Computed values

HSE06 hybrid DFT run on Cr2Se2Te, freestanding sheet finished: net spin moment = 1.20 μ_B/atom
DFT (PBE) run on GeBi2Te4, sheet finished: valence band maximum below the vacuum level = 4.97 eV